First-principles data

bare W(110), C atom (in CH3; bonded to 3 H, and to 3 W of the surface; one of 2 alike) of the adsorbed product of the step AlMe2* → AlMe* + Me* (earlier: AlMe3 monomer dissociates at its bond to Me), coverage 0.88 per nm² by r2SCAN+rVV10 (remark: the product may have lower forms) → interatomic distance between bonded C and H atoms 1.12 Å, length of the shortest bond from carbon to surface tungsten 2.27 Å, max. C-W bond length (adsorbate-substrate) 2.43 Å, height z (z = 0 at the top heavy atom of the adsorbate-free surface) 1.7 Å
monoclinic ZrO2(-111) hydroxylated to 4.5 bridged OH groups/nm², C atom (in C11H19O2; bonded to H and 2 C) of reacted 2,2,6,6-tetramethyl-3,5-heptanedione (enol) (split into C11H19O2 (on Zr) and H (on O)), at a coverage of 0.56/nm² by r2SCAN+rVV10 (remark: other products may be lower) → interatomic distance between bonded C and H atoms 1.08 Å, minimum C–C bond length 1.39 Å, length of the longest carbon–carbon bond 1.42 Å, height z (z = 0 at the top heavy atom of the adsorbate-free surface) 2.6 Å
α-cristobalite SiO2(101) with 2.4 OSiMe3 and 2.4 OH per nm², surface C atom (bonded to 3 H, and to Si of the adsorbate; 1.1 Å below the adsorbate-free surface's top heavy atom) beside reacted SiCl2 (turned into CH3Cl2Si (with CH3 from the slab, on Si)), coverage 0.61 per nm² by r2SCAN+rVV10 (remark: one of several forms of this termination; other products may be lower) → interatomic distance between bonded C and H atoms 1.09 Å, bond length between surface C and adsorbate Si 1.86 Å
bare 4H-SiC(11-20), C atom (bonded to H and 2 C, and to Si of the surface; one of 2 alike) of intact adsorbed aniline, at a coverage of 0.93/nm² by r2SCAN+rVV10 → interatomic distance between bonded C and H atoms 1.09 Å, minimum C–C bond length 1.50 Å, length of the longest carbon–carbon bond 1.57 Å, interatomic distance of the C-Si bond (adsorbate to substrate) 1.91 Å, height z (z = 0 at the top heavy atom of the adsorbate-free surface) 1.5 Å
clean (101) face of TiO2 in the anatase structure, C atom (bonded to H and 2 C) of intact adsorbed acetylacetone (enol), at a coverage of 0.86/nm² by r2SCAN+rVV10 → interatomic distance between bonded C and H atoms 1.08 Å, minimum C–C bond length 1.38 Å, length of the longest carbon–carbon bond 1.42 Å, height z (z = 0 at the top heavy atom of the adsorbate-free surface) 2.8 Å
distorted cubic TaN(100) without adsorbates, C atom (bonded to 3 H and C) of intact adsorbed Pt(MeCp)Me3, at a coverage of 0.65/nm² by r2SCAN+rVV10 (remark: the thin slab distorts; the surface is metastable, as it has a lower form; partly dissociated, with a bond stretched by over 18%) → interatomic distance between bonded C and H atoms 1.09 Å, length of the C–C bond 1.49 Å, height z (z = 0 at the top heavy atom of the adsorbate-free surface) 3.8 Å
clean GaN(10-10), C atom (bonded to H and 2 C, and to Ga of the surface) of intact adsorbed hexafluoroacetylacetone (enol), at a coverage of 1.01/nm² by r2SCAN+rVV10 (remark: at best metastable, as a reacted form is lower) → interatomic distance between bonded C and H atoms 1.09 Å, minimum C–C bond length 1.41 Å, length of the longest carbon–carbon bond 1.57 Å, interatomic distance of the C-Ga bond (adsorbate to substrate) 2.13 Å, height z (z = 0 at the top heavy atom of the adsorbate-free surface) 2.0 Å
bare hexagonal La2O3(0001), C atom (bonded to H and 2 C; one of 3 alike) of intact adsorbed pyridine, coverage 0.83 per nm² by r2SCAN+rVV10 → interatomic distance between bonded C and H atoms 1.08 Å, length of the C–C bond 1.39 Å, height z (z = 0 at the top heavy atom of the adsorbate-free surface) 2.5 Å
dimerized (100) surface of Si0.5Ge0.5 with (2×1) periodicity and one hydrogen atom adsorbed on each dimer atom, C atom (in C2H2; bonded to H and C, and to Si of the surface) of reacted C2H2 (inserted into a surface Ge-Si bond), at a coverage of 0.82/nm² by r2SCAN+rVV10 (remark: one random arrangement of the alloy; other products may be lower) → interatomic distance between bonded C and H atoms 1.09 Å, length of the C–C bond 1.34 Å, interatomic distance of the C-Si bond (adsorbate to substrate) 1.87 Å, height z (z = 0 at the top heavy atom of the adsorbate-free surface) 1.5 Å
bare Pt(111) slab, C atom (in C9H15Pt; bonded to 3 H and Pt; 5.8 Å above the adsorbate-free surface's top heavy atom; one of 2 alike) of the adsorbed product of the step Pt(MeCp)Me3 → C9H15Pt* + H* (Pt(MeCp)Me3 dissociates at a C-H bond of the ring's methyl), at a coverage of 0.94/nm² by r2SCAN+rVV10 (remark: the program warned about the relaxation's electronic state; the product may have lower forms) → interatomic distance between bonded C and H atoms 1.09 Å, interatomic distance between bonded C and Pt atoms 2.05 Å
a-Al2O3 (7.2 OH/nm²), C atom (bonded to 2 H, O and C; one of 3 alike) of intact adsorbed (3-aminopropyl)triethoxysilane, at a coverage of 0.45/nm² by r2SCAN+rVV10 (remark: one small patch, and a learned potential made the glass; the surface is metastable, as it has a lower form) → interatomic distance between bonded C and H atoms 1.09 Å, interatomic distance between bonded C and O atoms 1.45 Å, length of the C–C bond 1.51 Å, height z (z = 0 at the top heavy atom of the adsorbate-free surface) 2.2 Å